DFT results

We ran r2SCAN meta-GGA on the (2 0 -1) surface plane of GeIr2RuSiTi2 in Cc (remark: may be polar) and found that its surface energy σ is 2.14 J/m^2.